compound & case & functional & remark & E_ad (negative values indicate attraction to the surface) [eV] \\
\hline
hexafluorobutadiene adsorbed on chlorinated monoclinic HfO2(-111), with 2.3 terminal Cl and 6.9 bridging Cl per nm² & intact molecule, surface coverage 0.76 nm^-2 & ωB97M-V//r²SCAN+rVV10 & not checked against measurements & -0.49 \\